Simulation summary

In on Si's site with added H near the interface of SiO2 on Si0.75Ge0.25(001) strained to Si, distance from interface 1 into the Si₀.₇₅Ge₀.₂₅: 3.5 Å by HISS (remark: one site in one model; shallow levels aren't counted) → stable charge state for EF from EV to EC in Si₀.₇₅Ge₀.₂₅ 0.00 e